First-principles data

Compound  Symmetry  Theory  E(VB) − E(VB−1) [eV]
ScAsO₃  C2/c  r²SCAN  0.00